According to r²SCAN+rVV10, Ca2ScPt7As3 (116) (I-4m2) has a work function of 4.6 eV. At the r²SCAN level, the (010) surface of ZnAlSbTe (Pmn21) shows a surface energy γ of 0.3 J m-2. At the the study of adsorption in HSE06+D4 (starting from r²SCAN's structures) level, the (0001) surface of Hf3Ta2Ge3 (P63/mcm) shows a ΔE_H* (HSE06+D4) of -1.76 eV. At the r²SCAN+D4 level, SiTe (Pnma) shows a magnetic moment per atom of 0.0 μB per atom. At the optB86b-vdW level, LiZr3Te6 (P-31m) shows a ⟨γ⟩_Wulff of 0.47 J m-2, a fraction of the Wulff shape covered by the predominant {hkl} family of 33 %, an equilibrium morphology flatness of 1.84, a degree of elongation of the equilibrium particle shape of 1, an ECS sphericity of 0.86 and an E_form (5 nm NP) of -0.832 eV/atom. At the the study of a defect (r²SCAN, against HSE06's band edges) level, Zn at an interstitial site (Zn_i) in Al4SnO7 (Pmn21) shows a ΔEf of the defect at midgap under optimal growth conditions for its formation of 1.49 eV and an interstitial formation energy at mid-gap (elemental reference) of 0.56 eV. At the r²SCAN level, NbNi2Ir (110) (Cmcm) (nonmagnetic calculation) shows a work function of 5.0 eV. According to r²SCAN, a neutral N vacancy (VN) in ZnSc3N2 (P63/mmc) has a change in total cell magnetization due to one vacancy of -1.34 μ_B. At the r²SCAN level, Ta2Ni3Ru3 (111) (Pmmm) shows a surface energy γ of 2.9 J m-2. At the r²SCAN+rVV10 level, CdC4N2H10Cl4F6 (C2/c) shows a bulk modulus K of 17 GPa. According to r²SCAN, the (10-10) surface of Cu3Sn (P63/mmc) has a surface energy γ of 0.9 J m-2. At the r²SCAN level, ordered TiGe0.25Si1.75 (P-1) shows an average volume per atom of 14 Å³/atom.